Calculated properties

Crystal; Symmetry; Case; Functional; Remark; Result
SrCu11; I41/amd; (100) surface; DFT-r2SCAN; on the Cu side of (100), next to Cu; "barrier to splitting adsorbed CH4 in r2SCAN 1.22 eV; barrier to splitting gaseous CH4 in r2SCAN 1.121 eV; energy of CH4's fragments side by side in r2SCAN 0.58 eV; transition-state energy for splitting CH4 in r2SCAN 1.12 eV"
Zn3PtSr2(111) surface; Fmmm; -; DFT-r2SCAN; on (111), C next to Sr, H to Pt and Sr; "barrier to splitting adsorbed CH4 in r2SCAN 1.37 eV; barrier to splitting gaseous CH4 in r2SCAN 1.233 eV; transition-state energy for splitting CH4 in r2SCAN 1.23 eV"
MgTi4N5; Immm; (010) surface; DFT-r2SCAN; on (010), C next to Ti, H to N and Ti; "barrier to splitting adsorbed CH4 in r2SCAN 1.26 eV; barrier to splitting gaseous CH4 in r2SCAN 1.17 eV; transition-state energy for splitting CH4 in r2SCAN 1.17 eV"
DyIrGe; Pnma; (101) surface; DFT-r2SCAN; on (101), C next to Dy, H to Dy and Ir; "barrier to splitting adsorbed CH4 in r2SCAN 0.77 eV; barrier to splitting gaseous CH4 in r2SCAN 0.527 eV; energy of CH4's fragments side by side in r2SCAN -0.54 eV; transition-state energy for splitting CH4 in r2SCAN 0.53 eV"
YZnSn; P63/mmc; (10-14) surface; DFT-r2SCAN; on (10−14), C next to Y, H to Y and Zn; "barrier to splitting adsorbed CH4 in r2SCAN 1.10 eV; barrier to splitting gaseous CH4 in r2SCAN 0.83 eV; transition-state energy for splitting CH4 in r2SCAN 0.83 eV"
Ta3Ni7; P-1; (01-1) surface; DFT-r2SCAN; on (01−1), C next to Ni, H to Ni and Ta; "barrier to splitting adsorbed CH4 in r2SCAN 0.46 eV; barrier to splitting gaseous CH4 in r2SCAN 0.273 eV; transition-state energy for splitting CH4 in r2SCAN 0.27 eV"
MgGeAs2; I-42d; (110) surface; DFT-r2SCAN; on (110), C next to Mg, H to As; "barrier to splitting adsorbed CH4 in r2SCAN 1.75 eV; barrier to splitting gaseous CH4 in r2SCAN 1.62 eV; energy of CH4's fragments side by side in r2SCAN 1.25 eV; transition-state energy for splitting CH4 in r2SCAN 1.62 eV"
SnLaO(102) surface; P4/nmm; -; DFT-r2SCAN; on (102), C next to La, H to O; "barrier to splitting adsorbed CH4 in r2SCAN 1.35 eV; barrier to splitting gaseous CH4 in r2SCAN 1.181 eV; energy of CH4's fragments side by side in r2SCAN 0.81 eV; transition-state energy for splitting CH4 in r2SCAN 1.18 eV"
Cs5AuBi2; R-3m; (0001) surface; DFT-r2SCAN; on (0001), C next to Cs, H to Bi and Cs; "barrier to splitting adsorbed CH4 in r2SCAN 1.77 eV; barrier to splitting gaseous CH4 in r2SCAN 1.675 eV; energy of CH4's fragments side by side in r2SCAN 1.54 eV; transition-state energy for splitting CH4 in r2SCAN 1.68 eV"
ZnMg3N(100) surface; Pm-3m; -; DFT-r2SCAN; on the Mg2N side of (100), C nearest to Mg, H to Mg and N; "barrier to splitting adsorbed CH4 in r2SCAN 1.24 eV; barrier to splitting gaseous CH4 in r2SCAN 1.188 eV; transition-state energy for splitting CH4 in r2SCAN 1.19 eV"
BiY2(001) surface; I4/mmm; -; DFT-r2SCAN; on (001), next to Y; "barrier to splitting adsorbed CH4 in r2SCAN 1.27 eV; barrier to splitting gaseous CH4 in r2SCAN 1.106 eV; energy of CH4's fragments side by side in r2SCAN -0.18 eV; transition-state energy for splitting CH4 in r2SCAN 1.11 eV"
CdAsP(001) surface; P4_32_12; -; DFT-r2SCAN; on (001), C next to Cd, H to Cd and P; "barrier to splitting adsorbed CH4 in r2SCAN 2.07 eV; barrier to splitting gaseous CH4 in r2SCAN 1.958 eV; transition-state energy for splitting CH4 in r2SCAN 1.96 eV"
Cd4Te3Se(010) surface; Pmm2; -; DFT-r2SCAN; on (010), C next to Cd, H to Te; "barrier to splitting adsorbed CH4 in r2SCAN 2.04 eV; barrier to splitting gaseous CH4 in r2SCAN 1.925 eV; energy of CH4's fragments side by side in r2SCAN 1.36 eV; transition-state energy for splitting CH4 in r2SCAN 1.92 eV"
AlZn3Zr2(111) surface; Pmm2; -; DFT-r2SCAN; on the Zn side of (111), C next to Zr, H to Zn and Zr; "barrier to splitting adsorbed CH4 in r2SCAN 0.82 eV; barrier to splitting gaseous CH4 in r2SCAN 0.567 eV; energy of CH4's fragments side by side in r2SCAN -0.24 eV; transition-state energy for splitting CH4 in r2SCAN 0.57 eV"
monoclinic Ga2S3(010) surface; -; -; DFT-r2SCAN; on (010), C next to Ga, H to Ga and S; "barrier to splitting adsorbed CH4 in r2SCAN 1.64 eV; barrier to splitting gaseous CH4 in r2SCAN 1.499 eV; transition-state energy for splitting CH4 in r2SCAN 1.50 eV"
Ti3SiO; Cmcm; (130) surface; DFT-r2SCAN; on (130), next to Ti; "barrier to splitting adsorbed CH4 in r2SCAN 0.56 eV; barrier to splitting gaseous CH4 in r2SCAN 0.43 eV; energy of CH4's fragments side by side in r2SCAN -0.61 eV; transition-state energy for splitting CH4 in r2SCAN 0.43 eV"
CaZn2AlSi; Imm2; (112) surface; DFT-r2SCAN; on the Zn side of (112), next to Ca and Zn; "barrier to splitting adsorbed CH4 in r2SCAN 1.67 eV; barrier to splitting gaseous CH4 in r2SCAN 1.518 eV; transition-state energy for splitting CH4 in r2SCAN 1.52 eV"
Ga2Te5(100) surface; I4/m; -; DFT-r2SCAN; on (100), C next to Ga, H to Te; "barrier to splitting adsorbed CH4 in r2SCAN 2.61 eV; barrier to splitting gaseous CH4 in r2SCAN 2.516 eV; energy of CH4's fragments side by side in r2SCAN 2.02 eV; transition-state energy for splitting CH4 in r2SCAN 2.52 eV"
SnAl3In2Sr5(0001) surface; P-6m2; -; DFT-r2SCAN; on the Sr side of (0001), C next to Sr, H to In and Sr; "barrier to splitting adsorbed CH4 in r2SCAN 1.58 eV; barrier to splitting gaseous CH4 in r2SCAN 1.437 eV; energy of CH4's fragments side by side in r2SCAN 0.64 eV; transition-state energy for splitting CH4 in r2SCAN 1.44 eV"
Ga7InAs8(110) surface; F-43m; -; DFT-r2SCAN; on the GaAs side of (110), C next to Ga, H to As and Ga; "barrier to splitting adsorbed CH4 in r2SCAN 1.90 eV; barrier to splitting gaseous CH4 in r2SCAN 1.815 eV; transition-state energy for splitting CH4 in r2SCAN 1.81 eV"
Mn7YO12(110) surface; Im-3; -; DFT-r2SCAN; on the first side of (110), C next to Mn, H to Mn and O; "barrier to splitting adsorbed CH4 in r2SCAN 0.87 eV; barrier to splitting gaseous CH4 in r2SCAN 0.714 eV; transition-state energy for splitting CH4 in r2SCAN 0.71 eV"